Computed values

According to HSE06 hybrid DFT, Pb$_{4}$Se$_{4}$TeZn (space group #8) (on the lattice of Pb4SnSe4Te) has a calculated direct gap E$_{g}$,dir of 1.238 eV.